Calculated properties

Sc2Fe12GaGe11 (P-6m2); DFT-PBE; unit-cell edge length a 5.027 Å; length of lattice vector c 16.24 Å
TiZrS4 (R-3m), at p = 10 GPa; DFT-r2SCAN; unit-cell edge length a 4.551 Å; length of lattice vector c 33.23 Å; density ρ 4.469 g/cm3; ⟨dNN⟩ 2.448 Å; avg. 1NN shell distance (S site) 2.822 Å
HgZnSTe (R3m); DFT-r2SCAN; unit-cell edge length a 4.205 Å; length of lattice vector c 21.27 Å; density ρ 6.509 g/cm3; ⟨dNN⟩ 2.540 Å
K2SeBr6 (Fm-3m), [111] axis strained uniaxially by +1%; DFT-r2SCAN; unit-cell edge length a 10.51 Å; density ρ 3.643 g/cm3; ⟨dNN⟩ 2.829 Å; smallest first-neighbour distance of bromine 2.579 Å; distance from Br to its farthest first-shell neighbor 2.579 Å; ⟨ε⊥⟩ -0.247 % [measured: unstrained K2SeBr6 (K2PtCl6 type (J1_1), Fm-3m): a = 10.38 Å]